Computed values

hybrid DFT (HSE06) run on beta-Sr2SiO4 [P2_1/c], Mg-for-Si substitution, site fraction 1/4 finished: lattice parameter along the a axis = 5.757 Å, lattice parameter b = 7.230 Å, lattice parameter c = 10.96 Å, mean distance between the dopant and its 4 nearest neighbours = 1.909 Å, relative variation of the volume per atom = 3.955 %
DFT (r2SCAN) run on tetragonal Ta2MoRh9 [P4/mmm] finished: lattice parameter along the a axis = 3.851 Å, lattice parameter c = 11.57 Å
DFT (r2SCAN) run on tetragonal Ti3Ru2Fe [P4/mmm] finished: lattice parameter along the a axis = 3.034 Å, lattice parameter c = 9.080 Å
DFT (r2SCAN) run on rhombohedral CsAcTe2 [R-3m], Sb-for-Te substitution, Sb doping level: 7.14% finished: lattice parameter along the a axis = 4.931 Å, lattice parameter c = 26.73 Å, relative variation of the volume per atom = 0.406 %
DFT (r2SCAN) run on monoclinic BaCuSi2P3 [P2_1/m], La-for-Ba substitution, site fraction 1/6 finished: lattice parameter along the a axis = 4.524 Å, lattice parameter b = 10.14 Å, lattice parameter c = 6.873 Å, mean distance between the dopant and its 9 nearest neighbours = 3.301 Å, relative variation of the volume per atom = -2.899 %
DFT (r2SCAN) run on ZrIr2 [I41/amd] finished: lattice parameter along the a axis = 3.954 Å, lattice parameter c = 24.86 Å, crystal density = 16.26 g/cm^3, nearest-neighbor distance averaged over all atoms = 2.758 Å, shortest interatomic distance d_min = 2.737 Å
DFT (r2SCAN) run on trigonal LaAl2Si2 [P-3m1] finished: lattice parameter along the a axis = 4.228 Å, lattice parameter c = 7.041 Å
DFT (r2SCAN) run on orthorhombic SrMg2Pt [Cmcm] finished: lattice parameter along the a axis = 4.340 Å, lattice parameter b = 11.27 Å, lattice parameter c = 8.148 Å, crystal density = 5.524 g/cm^3, nearest-neighbor distance averaged over all atoms = 2.853 Å, shortest interatomic distance d_min = 2.744 Å
DFT (r2SCAN) run on stannite Cu2HgSnSe4 [I-42m] finished: lattice parameter along the a axis = 5.866 Å, lattice parameter c = 11.48 Å [measured: a = 5.825 Å (tetragonal)]
HSE06+D3 run on tetragonal ZrOS finished: lattice parameter along the a axis = 3.568 Å, lattice parameter c = 6.326 Å, crystal density = 5.742 g/cm^3, nearest-neighbor distance averaged over all atoms = 2.358 Å, average nearest-neighbor distance around S (CN = 12) = 2.881 Å [measured: ZrOS (phase not stated): density 4.87 g/cm³]
DFT (r2SCAN) run on hexagonal LaCu3Ni2 [P6/mmm] finished: lattice parameter along the a axis = 5.010 Å, lattice parameter c = 4.054 Å, crystal density = 8.420 g/cm^3, nearest-neighbor distance averaged over all atoms = 2.557 Å, average nearest-neighbor distance around Cu (CN = 8) = 2.498 Å
DFT (r2SCAN) run on A15 Nb3Si, Mn-for-Si substitution, Mn doping level: 12.5% finished: lattice parameter along the a axis = 5.095 Å, mean distance between the dopant and its 12 nearest neighbours = 2.842 Å, relative variation of the volume per atom = -0.222 %